DFT results

1. thortveitite-type indium germanate [C2/m, no. 12]: r2SCAN meta-GGA In s-orbital character of the CBM 50.0 %